[r2SCAN meta-GGA] DyNi4In6 (I-42m): formation energy = -0.34 eV/atom
[r2SCAN meta-GGA] SrZn4Ge3 (P4/mmm): formation energy = -0.24 eV/atom
[r2SCAN meta-GGA] tetragonal WBiSrKO₆ (P4₂/nnm): formation energy = -2.27 eV/atom
[r2SCAN+rVV10] tetragonal BeZnTe₂ (I4̄2d): formation energy = -0.49 eV/atom
[r2SCANh] corundum-type In₂O₃ (R3̄c): formation energy = -1.83 eV/atom [expt.: formation enthalpy = -925.92 kJ/mol (α, 298 K)]
[r2SCAN+rVV10] monoclinic BiYCaSe₄ (P2/m): formation energy = -1.58 eV/atom
[r2SCAN meta-GGA] hexagonal Zr₅Sb₃P (P6₃/mcm): formation energy = -1.01 eV/atom
[r2SCAN+U] triclinic Sn₇Fe₈MnLa₈Ca₈O₄₈ (P1): formation energy = -2.69 eV/atom
[r2SCANh] Zn32O16TeSe15 (I-4): formation energy = -1.16 eV/atom
[r2SCAN+rVV10] orthorhombic LiTeBr₄ (Cccm): formation energy = -0.79 eV/atom
[r2SCAN meta-GGA] orthorhombic Pt₃Nb₅ (Cmmm): formation energy = -0.51 eV/atom
[r2SCAN meta-GGA] orthorhombic Mo₂VNbB₄ (Amm2): formation energy = -0.70 eV/atom